r2SCAN+U predicts that BiCr₃(BO₃)₄(112̄3) [R32] (outermost layer O (out of BO), subsurface a half layer of B, Bi, a half layer of O, O, O (out of 3 O), a half layer of Cr, BO, 2 O, a half layer of O and Cr, from the bulk band edges) has an ionization potential (IP) of 5.79 eV.